Simulation summary

- thermal-mode ALD Rh on Rh(100) (precursor: Rh(CH$_{2}$CHCH$_{2}$)(CO)$_{2}$, co-reactant: O$_{2}$), doses: 10 Pa for 2 s then 100 Pa for 10 s, with 5 s purges: a mean-field microkinetic model on rev-vdW-DF2 (worse than guessing on published processes) (remark: this model missed its lab check; the model has no sink for the precursor's carbon, so any that stays limits growth; saturation is unsure, as dense layers rebuild the surface; self-limited growth) net Rh deposition per ALD cycle at 100 °C 4.5 atoms/nm², net Rh deposition per ALD cycle at 200 °C 4.9 atoms/nm², net Rh deposition per ALD cycle at 300 °C 4.7 atoms/nm², net Rh deposition per ALD cycle at 400 °C 4.5 atoms/nm²